DFT results

Formula, Space group, Method, Remark, Result, measured
Ca2ZnSi2O7, P-42_1m, DFT-PBE, -, E_form -2.74 eV per atom, -
CsInCl3, I4/m, LAK, -, cell parameter a 17.144 Å; lattice parameter c 11.176 Å, -
beta-MnS, -, BEEF-vdW, in its own antiferromagnetic order, total magnetic moment per atom 0.00 Bohr magnetons per atom, -
orthorhombic LiBH4, -, optB88-vdW, -, E_form -0.39 eV per atom, formation enthalpy -190.8 kJ/mol (298 K)